Simulation summary

Ti₃AlC(001)/a-HfO₂/Ti₃AlC(001) stack, O atom (bonded to 1 Ti at 1.95 Å and 3 Hf at 2.03 to 2.70 Å; 2.8 Å from the defect's centre; 1.9 Å into the amorphous HfO2 from the electrode's outer plane) at interstitial N (0.3 Å outside the electrode's outer plane) in a stack by r2SCAN ΔSCF (remark: atoms' shifts narrowly missed their lab check; one small model of the interface; the stack's own moments are left out) => core-level O 1s binding-energy shift (relative to the same atom without the defect) -0.22 eV
gaseous NbCl4(OtBu), name: (tert-butoxo)tetrachloroniobium by ωB97X-D3(BJ) => Hirshfeld charge on the Nb atom 0.80 e, least positive Hirshfeld charge on one Cl atom -0.23 e, most positive Hirshfeld charge on one Cl atom -0.19 e, Hirshfeld charge on the tert-butoxo ligand 0.04 e
substitutional Ge on the Ta site in amorphous Ta₄N, mean value over the sites sampled by DFT (r2SCAN) (remark: not checked against measurements; a learned potential made the glass; some hops don't start from their lowest state; some hops differ from the host atom's; sites were chosen for an easy hop of the host's atom) => binding energy to a neighbouring Ta vacancy (positive if they attract) 0.09 eV
quartz (SiO₂) in P3₂21, hydrogen interstitial defect paired with tin incorporated on the silicon sublattice, μ_tot(q = +1) = 0 μB, μ_tot(q = 0) = 1 μB by hybrid DFT (HSE06) => mass-weighted displacement ΔQ between the charge states (+1/0) 8.11 amu^½ Å, largest displacement of an atom between the charge states (+1/0) 0.59 Å
Ti₅Si₃ in P6₃/mcm, interstitial indium diffusion by RPBE on r2SCAN geometries (remark: not checked against measurements; a structure wasn't relaxed in its final electronic state) => migration barrier (along [001]) 2.30 eV, upper bound on the migration barrier (in all three dimensions) 4.91 eV, solution energy at the highest saddle (against bulk In) 4.17 eV, energy of the true interstitial above the lowest form, where it takes a host atom's site 1.01 eV, migration barrier as a true interstitial, never resting on a host atom's site 1.29 eV
OsAl in Pm-3m, free-standing 1.82 nm thick (111) film, 21 atomic layers, both faces Al-terminated, 300 K, current along [10-1] by DFT (r2SCAN) (remark: not checked against measurements) => ballistic conductance per width 19.0 G₀/nm, ballistic conductance per cross-sectional area 0.808 ×10¹⁵ S/m², ratio to the bulk's ballistic conductance per area 0.595, ratio to the bulk's conductivity (at the same constant relaxation time) 0.318
bare Pt(111) substrate, ordered monolayer of the sulfonic acid C10H5F17O3S (R-SO3H → RSO3* + ½ H2, R = 1H,1H,2H,2H-perfluorodecyl) by r2SCAN+rVV10 on rev-vdW-DF2 geometries (remark: not checked against measurements; a small difference, which magnifies errors; at one density or more, includes a rearrangement of the surface) => reaction energy per added molecule (on going from 3.00 to 3.75 per nm², negative if favourable) -2.3 eV
the gas-phase oxidative addition PtCl2(CO)2 + SiHCl3 → PtH(SiCl3)Cl2(CO)2 by ωB97M-V//ωB97X-D3(BJ) (remark: this method missed its lab check on transition metals' reaction enthalpies) => reaction enthalpy at 298 K 27.4 kJ/mol, Gibbs energy of reaction at 100 °C and 1 bar 89.7 kJ/mol, Gibbs energy of reaction at 200 °C and 1 bar 107.5 kJ/mol, Gibbs energy of reaction at 300 °C and 1 bar 125.1 kJ/mol, Gibbs energy of reaction at 400 °C and 1 bar 142.8 kJ/mol
cluster of 6 rhodium atoms on hydroxylated monoclinic HfO₂(1̄11) with 2.3 terminal OH per nm² and 2.3 bridging OH per nm², minimum-energy configuration found, non-reacted with the surface by HSE06+D3(BJ)//r2SCAN+rVV10 (remark: the same calculation in r2SCAN+rVV10 missed its lab check) => binding energy per atom against free atoms (positive if bound) 3.13 eV
bare cubic TaN(100), distorted, surface Ta atom (bonded to 5 N and H, and to C of the adsorbate; 0.6 Å below the adsorbate-free surface's top heavy atom) beside intact adsorbed GaEt3, coverage 0.65 per nm² by r2SCAN ΔSCF on r2SCAN+rVV10 geometries (remark: its lab check passed, but had no case like this; the thin slab distorts; the surface is metastable, as it has a lower form; the slab is probably too thin, so it may be 0.4 eV off; its calibration, in a metal, may not carry over) => core-level Ta 4f7/2 binding energy (from the Fermi level, calibrated to one measured line) 23.97 eV
H abstraction from adsorbed BHOC(CF₃)(CHC(CF₃)(O)), giving BOC(CF₃)(CHC(CF₃)(O))* + H*, on Ir(100) by RPBE//rev-vdW-DF2 (remark: not checked against measurements) => reaction energy (each species adsorbed separately) -0.86 eV
4H-polytype SiC(0001̄) with a single H on each top C atom, after it has adsorbed 6.1 O per nm², cell area 0.98 nm² by r2SCAN+rVV10 (remark: a rebuilt layer, which a real surface needn't reach; on the hexagonally stacked one of this polytype's two terraces; this coverage is unstable against its neighbours, or a lower structure was missed; this method missed its lab check on level shifts) => shift of the vacuum level from the unmodified surface (against the potential deep in the slab) 0.20 eV
an O vacancy in amorphous In-Ga-Sn oxide (In:Ga:Sn = 4:1:1), mean over sites, Fermi level at the conduction band minimum, against ½O2 by HISS (remark: a learned potential made the glass; not checked against measurements) => formation energy (charge +2) 3.31 eV
Si DB backed by three O atoms near the Si₀.₇₅Ge₀.₂₅(110)/SiO₂ interface, Si₀.₇₅Ge₀.₂₅ strained to Si, 4.3 Å into the amorphous SiO2 from interface 2, total charge 0, reaction: Si-F + H2O → Si-OH + HF by DFT (r2SCAN) (remark: one path at one site in one model; only H's modes are counted, with one too many at the saddle; not checked against measurements) => zero-point correction to the forward barrier (with hydrogen) -0.117 eV, zero-point correction to the forward barrier (with deuterium) -0.083 eV, zero-point correction to the reverse barrier (with hydrogen) -0.088 eV, zero-point correction to the reverse barrier (with deuterium) -0.062 eV, zero-point correction to the reaction energy (with hydrogen) -0.029 eV, zero-point correction to the reaction energy (with deuterium) -0.020 eV
reduced-density amorphous InGaZnO₄ (ρ = 5.24 g cm⁻³), O atom (bonded to 1 In and 2 Zn; to 2 In and 2 Zn without the defect; 1.92 Å from the defect) at an O vacancy with one H 2.3 Å away (charge +1; as H on metal; the missing O was bonded to 1 In, 1 Ga and 1 Zn; the metals nearest to the vacant site are In at 2.1 Å, Zn at 2.4 Å, Ga at 3.3 Å, In at 3.5 Å and Zn at 3.7 Å) by DFT (r2SCAN) (remark: such values missed their lab check; a learned potential made the glass; includes a lasting rearrangement of the glass; the sign means little, as η is near 1) => quadrupole coupling C_Q of ¹⁷O 5.59 MHz, field-gradient asymmetry η 0.98
isolated slab with 6 metal-atom layers built from bulk ferroelectric Pca21 ZrO₂ in the (111) orientation, polar axis c, 1 × (OH⁻ on +P face, H⁺ on −P face) per 46 Å² cell, 2 Al on Zr sites and 1 O vacancy per cell, dopants in the outermost cation plane on the negative side by LDA on r2SCAN+rVV10 geometries (remark: not checked against measurements; includes a lasting rearrangement of the host; sensitive to the arrangement of H) => change on doping in the vacuum-level step (polarization's positive face minus polarization's negative face) -0.87 eV
reaction Sc(N(CH3)2)3* → Sc(CH3NCH2)(N(CH3)2)2* + H* on Al/Sc-terminated Al3Sc(111) precovered with 3.4 N(CH3)2 per nm², A = 2.03 nm² by RPBE//rev-vdW-DF2 (remark: the surface itself rearranges; the layer rearranges into a higher form than its reference, and a lower one may exist) => energy of the transition state relative to the gas-phase reactant 2.98 eV, energy of the transition state less that on the clean surface, both relative to the gas 2.81 eV
amorphous indium-zinc oxide (1:5 In:Zn), O atom (bonded to 1 In and 3 Zn; 3.72 Å from the defect) at interstitial H (charge +1; as a hydroxyl; nearest metals Zn at 2.4 Å, Zn at 2.4 Å, Zn at 2.5 Å, Zn at 2.8 Å and Zn at 2.8 Å) by DFT (r2SCAN) (remark: not checked against measurements; a learned potential made the glass; without the cell's charged background, about 0.2 eV higher per unit of positive charge; with the core hole its sign may differ) => initial-state O 1s binding-energy shift (relative to its element's mean in the defect-free film) 0.62 eV, initial-state O 1s binding-energy shift (relative to the same atom without the defect) 0.17 eV
WC in P-6m2, randomly placed F atoms on C sites, 11.8 per 100 lattice sites, or 24% of the C sites by DFT-PBEsol (remark: many defects may have changed form on relaxing) => density of states at the Fermi level 0.31 states/(eV atom)
clean (101)-oriented anatase-type TiO₂ surface, W atom (bonded to 6 C) of intact adsorbed W(CO)6, 0.86 nm⁻² coverage by r2SCAN+rVV10 => shortest bond length W-C 2.02 Å, longest bond length W-C 2.06 Å, height above the adsorbate-free surface's top heavy atom 3.5 Å
w-AlN, silicon incorporated on the aluminum sublattice paired with gallium incorporated on the aluminum sublattice, charge -1, Cs symmetry, local vibrational mode: the only one, mainly a stretch of N-Si by HSE06 at r2SCAN's lattice => harmonic wavenumber (72-site cell, one k-point) 970 cm-1
clean diamond(100) in the symmetric-dimer (2×1) structure, Si atom (in C2H6ClSi; bonded to 2 C and Cl, and to C of the surface) of reacted SiMe3Cl (split into C2H6ClSi (on C) and CH3 (on C)), 0.99 nm⁻² coverage by r2SCAN+rVV10 (remark: other products may be lower) => shortest bond length Si-C 1.86 Å, longest bond length Si-C 1.87 Å, bond length Si-Cl 2.09 Å, bond length Si-C (to the surface) 1.96 Å, height above the adsorbate-free surface's top heavy atom 2.0 Å
HCHO* → HCO* + H* on Mo(110) precovered with 4.5 N(CH₃)₂/nm², A = 1.12 nm² by r2SCAN+rVV10//rev-vdW-DF2 (remark: not checked against measurements; the layer rearranges into a higher form than its reference, and a lower one may exist) => reaction energy (each species adsorbed separately) -0.68 eV
amorphous indium-zinc oxide (1:3 In:Zn), O atom (neighbours Zn at 1.97 Å (which has 5 O), Zn at 2.01 Å (4 O), Zn at 2.07 Å (4 O), In at 2.17 Å (6 O)), defect-free, melt-quenched sample 7, broadened by 1 eV, energy scale aligned to the experimental peak of ZnO by r2SCAN with a full core hole (remark: not checked against measurements; a learned potential made the glass) => peak cross-section of the O K-edge absorption (1st of 3 peaks) 0.81 Mb, peak cross-section of the O K-edge absorption (2nd of 3 peaks) 0.94 Mb, peak cross-section of the O K-edge absorption (3rd of 3 peaks) 0.67 Mb
GeO2 on Ge(001), interstitial H (charge +1; 1.0 Å into the amorphous GeO2 from the interface; nearest its centre are H at 0.0 Å, O at 1.0 Å and O at 1.5 Å) in a stack by PBEsol on HSE06 geometries (remark: atoms' shifts narrowly missed their lab check; one small model of the interface) => initial-state O 1s binding-energy shift caused by the defect (one atom 2.9 Å from the defect's centre) 0.41 eV, initial-state Ge 2p binding-energy shift caused by the defect (one atom 3.0 Å from the defect's centre) 0.53 eV, initial-state O 1s binding-energy shift caused by the defect (one atom 3.0 Å from the defect's centre) 0.66 eV, initial-state O 1s binding-energy shift caused by the defect (one atom 3.4 Å from the defect's centre) 0.46 eV, initial-state O 1s binding-energy shift caused by the defect (one atom 3.5 Å from the defect's centre) 0.37 eV, initial-state Ge 2p binding-energy shift caused by the defect (one atom 3.5 Å from the defect's centre) 0.29 eV
ordered In₀.₇₅Al₀.₂₅As in P4̄3m, beryllium incorporated on the indium sublattice, ordered alloy by DD-RSH-CAM => distance from the Be atom to its nearest neighbour, As (charge -1) 2.31 Å, displacement of the Be atom from the lattice site (charge -1) 0.01 Å
(110) surface of CuCl, reaction Cu(PMe3)* + Cl* → Cu vacancy + CuCl(PMe3)(g) at a top Cu atom (originally bonded to 3 Cl), cell area 1.60 nm² by RPBE//r2SCAN+rVV10 (remark: not checked against measurements; the whole slab distorted, so it may not be the real surface) => desorption energy of the etch product 0.12 eV
cubic In₂O₃, manganese incorporated on the indium sublattice, on In bonded to 6 O at 2.18 Å on average, magnetization 3 μB per cell at charge +1 and 4 μB per cell at charge 0, not the lowest-energy form at charge 0 by DFT (r2SCAN) (remark: one charge would lose its carrier to a band; this method missed its lab check) => transition level above valence band (+1/0) 1.81 eV, transition level below conduction band (+1/0) -0.14 eV
zinc-blende GaAs in F-43m, As on Ga's site next to B on Ga's site, charge 0, atom: Ga with 4 As at 2.44 to 2.49 Å, 4.0 Å from the defect by r2SCAN ΔSCF (remark: such values missed their lab check, which had only other elements; one k-point can split like atoms by about 0.3 eV) => core-level Ga 2p binding-energy shift (relative to the perfect crystal) 0.09 eV, initial-state part of the Ga 2p shift (relative to the perfect crystal) 0.11 eV, final-state (screening) part of the Ga 2p shift (relative to the perfect crystal) -0.02 eV
interstitial H near the interface of non-crystalline SiO₂ on β-Ga₂O₃(2̄01), 0.1 Å into the β-Ga2O3 from interface 2, bonded to 1 O at charge +1, bonded to 1 Ga at charge -1 by hybrid DFT (HSE06) (remark: one site in one model; its depth differs with its charge) => net spin moment (charge state -1) 0.00 μB, length of the H atom's shortest bond, to Ga (charge state -1) 1.536 Å, intrinsic atomic orbital (IAO) charge of the H atom (charge state -1) -0.12 e
HfSi in Pnma, hafnium monovacancy paired with an oxygen interstitial defect by DFT (r2SCAN) (remark: not checked against measurements) => formation energy relative to that of O's most stable site (extreme Hf-rich limit, where a native defect costs no energy) 6.26 eV, formation energy relative to that of O's most stable site (extreme Si-rich limit, where a native defect costs no energy) 0.00 eV, formation energy relative to that of O's most stable site (chemical potentials midway between their two extremes) 2.34 eV
amorphous indium-gallium oxide (1:1 In:Ga), H atom (of a hydroxyl; nearest O at 0.979 and 2.12 Å; its O has Ga at 2.15 Å (which has 5 O), In at 2.16 Å (5 O), In at 2.35 Å (6 O)) at interstitial H (charge +1; as a hydroxyl; nearest metals Ga at 2.5 Å, In at 2.6 Å, In at 2.9 Å, Ga at 3.1 Å and Ga at 3.2 Å) by DFT (r2SCAN) (remark: such values missed their lab check, which had only other elements; a learned potential made the glass) => quadrupole coupling C_Q of ²H 0.257 MHz, field-gradient asymmetry η 0.07